Simulation summary

* ZrTiGe2O8 in Immm, at 5 GPa: SCAN0 theoretical minimum vertical band gap 4.333 eV
* Ga2InAs3 in C222: AM05 (remark: doubtful: the gap is so narrow that the bands may be crossed or inverted) theoretical minimum vertical band gap 0.021 eV
* RbKScF5 in Pmmm, on the lattice of RbKAlF5: AM05 theoretical minimum vertical band gap 6.709 eV
* Y2ZnGeO6 in R-3: DFT-HSE06 theoretical minimum vertical band gap 5.690 eV, hole effective mass m_h* harmonically averaged over directions 1.666 m₀
* SnHgK2SSe3 in Cm: r²SCANh theoretical minimum vertical band gap 1.669 eV
* CsLuScF7 in Amm2: DFT-HSE06 theoretical minimum vertical band gap 8.316 eV
* Sr3PBr3 in Pm-3m: DSH theoretical minimum vertical band gap 3.085 eV
* Sb2Se3 in P-3m1: HSE12s theoretical minimum vertical band gap 0.404 eV; vs lab value: Sb2Se3 (Pnma): smallest direct gap 1.22 eV
* CuYBaSe3 in Cmcm: DFT-r2SCAN theoretical minimum vertical band gap 1.468 eV
* Hg4CdMg2S7 in R3m: r²SCAN-L theoretical minimum vertical band gap 0.399 eV
* ScAuFr2Br2Cl4 in I4/mmm: DFT-HSE06 theoretical minimum vertical band gap 3.920 eV
* Bi4Sb2S3 in P-3m1: DSH+SOC (remark: doubtful: the gap is so narrow that the bands may be crossed or inverted) theoretical minimum vertical band gap 0.233 eV
* tetragonal BaO2 in I4/mmm, +3.6% shear strain between [001] and [110]: PBEsol0 theoretical minimum vertical band gap 4.439 eV
* ZnPb3STe2Se in Pm: HSE03 theoretical minimum vertical band gap 1.120 eV
* AuRb4I3 in Cmmm, under an applied pressure of 4 GPa: DFT-HSE06 theoretical minimum vertical band gap 3.991 eV
* CaMg2H6 in P4/mmm, +0.8% biaxial strain in the (110) plane: DFT (LDA) theoretical minimum vertical band gap 1.941 eV
* AgCaSeCl in R-3m: r²SCAN+D3(BJ) theoretical minimum vertical band gap 2.094 eV
* Cd3Mg3Se2Te4 in P3m1: DFT (LDA) theoretical minimum vertical band gap 0.809 eV
* CdAg2SiSeTe3 in Cm, ε_biax = -2.4% in the (100) plane: DFT-HSE06 theoretical minimum vertical band gap 1.223 eV, energy relative to the unstrained structure 8.309 meV per atom, average in-plane normal stress (+ tensile, − compressive) -1.821 GPa
* HgZn2SeTe2 in Cm: AM05 theoretical minimum vertical band gap 0.198 eV
* MoHgO4 in C2/c, +2.4% (100) biaxial strain, out-of-plane dimension fixed: WC theoretical minimum vertical band gap 2.497 eV
* Ga2Li2Se3Te in C2, +2% (010) biaxial strain, out-of-plane dimension fixed: DD-r²SCANH+SOC theoretical minimum vertical band gap 3.171 eV
* Sb2Se2Te in R3m, uniaxial ε_[0001] = +1%, ε_⊥ = 0: TASK theoretical minimum vertical band gap 0.605 eV
* Al2CuSe3Cl in Cm: DFT-r2SCAN theoretical minimum vertical band gap 1.741 eV